First-principles data

When ordered In0.5Al0.5Sb (space group C222) is calculated with DFT (LDA), the density of states within about 0.2 eV of the Fermi energy is 0.382 states/eV per atom and the ⟨v_F⟩ is 9.917 10⁵ m/s.
We ran HISS+SOC on ordered Mo0.75W0.25O3 (space group P1) and found that its calculated lowest direct band-gap energy E_dir is 3.434 eV.